Simulation summary

Fe3Co2Ni (space group Cmmm); GGA-PBE; magnetic moment: 2.1 μB/atom
CaMn2PbO6 (space group Amm2); PBE+U; magnetic moment: 0.6 μB/atom